crystal  space group  system  theory  remark  result
CO2  R-3c  at 0.5 GPa  r2SCAN+D3(BJ)  -  calculated Eg (direct) 7.484 eV
USiS  P4/nmm  (001) biaxial strain, ε = +0.8%  DFT-LDA  -  calculated VBM–CBM gap 0.0 eV
Lu3Cu3SeS5  P31m  -  HSE06 hybrid DFT  -  calculated VBM–CBM gap 2.5 eV
AgCu  R-3m  ε = +1.5% along [0001], all other strain components zero  MEAM (force field)  -  strain energy Es 2.349 meV per atom; applied uniaxial stress (σ > 0 for tension) 3.340 GPa
AlB2  P6/mmm  +2.4% shear strain between [11-20] and [1-100]  DFT-LDA  -  density of states within about 0.2 eV of the Fermi energy 0.121 states/eV per atom; strain energy Es 3.755 meV per atom; shear stress σs 6.016 GPa
In2Sb4N3P3  P3m1  -  rVV10  -  density 5.091 g/cm3; average distance from each atom to its closest neighbor 2.417 Å; a-axis lattice constant 3.837 Å; c-axis length 21.78 Å; In-site bond distance averaged over the first neighbor shell 2.463 Å
FrCrS2  R-3m  -  HSE06 hybrid DFT  -  directionally averaged hole effective mass (harmonic mean) 0.629 mₑ; isotropic shear modulus μ (Hill approximation) 36.39 GPa; E_VRH 89.66 GPa; C11 113.5 GPa; C12 27.20 GPa; C13 26.85 GPa
Cd2SnS3  C2/m  chemically ordered, C2/m  MACE-MPA-0 (machine-learned potential)  -  transverse wave speed cT in a polycrystalline solid 1.954 km/s; ΘD (elastic) 232.2 K
CdGa3  Cmmm  -  r2SCAN meta-GGA  doubtful: it relaxed to a cell whose proportions differ from the given one's by over 8%  E_f 0.1 eV/atom
FePb  P6/mmm  -  MS2  -  density of states within about 0.2 eV of the Fermi energy 0.525 states/eV per atom; DOS spin polarization near EF -7.95 %; max. atomic spin moment ms 2.435 μ_B
Ta8V  I4/mmm  -  PET-OMat-S (machine-learned potential)  -  E_f 0.0 eV/atom
Al4B2P5Sb  P3m1  -  PET-OMat-S (machine-learned potential)  without LO-TO splitting  highest-frequency Γ mode without LO–TO splitting 747 cm^-1
Sr4Ag3Ga  Pmm2  -  DFT (PBEsol)  without LO-TO splitting  highest-frequency Γ mode without LO–TO splitting 143 cm^-1
Zr3FeSe6  R-3  -  HSE06 hybrid DFT  -  calculated VBM–CBM gap 0.0 eV
Sc6NiPt3Cu6  P-6  at 3 GPa  r2SCAN meta-GGA  -  a-axis lattice constant 6.547 Å; c-axis length 7.046 Å; density 8.221 g/cm3; average distance from each atom to its closest neighbor 2.591 Å; min. Cu–1NN distance 2.482 Å; largest Cu–ligand distance in the first coordination shell 3.152 Å
Sc4PtNi2In  R-3m  -  MACE-MPA-0 (machine-learned potential)  without LO-TO splitting  highest-frequency Γ mode without LO–TO splitting 216 cm^-1